Calculated properties

## clean Si(001)-2×1, band of the rock of SiH2 bonded to C and Ge (mixed with the rock of CH3 bonded to Si; one mode per cell) at the reacting site after the step SiH3CH3(g) → SiH2CH3* + H* (at neighbouring atoms of two dimers in one row (bare Ge and bare Ge)), 2.4 nm² cell
DFT (PBEsol) results
remark: the product may have lower forms
vibrational frequency in the harmonic approximation: 420 cm^-1